Task: estimate the HSE06 on r²SCAN+rVV10 geometries result for zinc blende Al0.83Sc0.17N with Lu on 8.33% of the cation sites (stress-free, one quasi-random Al36Sc8Lu4N48 cell) (remark: not checked against measurements).
Answer: valence-band-edge shift from the wurtzite phase, referenced to the anions -0.08 eV and ΔCBM vs. wurtzite, anion alignment -0.83 eV

Q: What does PBEsol + Boltzmann transport give for half-Heusler SnAuMg (F-43m, cubic) (remark: the same calculation in r2SCAN missed its lab check)?
A: The intrinsic (phonon-limited) resistivity ρ at 295 K is 7.22 μΩ·cm, the intrinsic (phonon-limited) resistivity ρ at 373 K is 9.25 μΩ·cm and the intrinsic (phonon-limited) resistivity ρ at 673 K is 17.0 μΩ·cm.